Computed values

With scalar-relativistic r2SCAN, we obtain for an isolated Ge⁰–Sn⁰ atom pair (lowest electronic state found, positive when Sn carries the partial positive charge) a μ at 0.3 Å separation of -0.74 D, a μ at 0.35 Å separation of -1.31 D, a μ at 0.4 Å separation of -2.05 D, a μ at 0.45 Å separation of -1.77 D, a μ at 0.5 Å separation of -1.94 D and a μ at 0.6 Å separation of -1.20 D.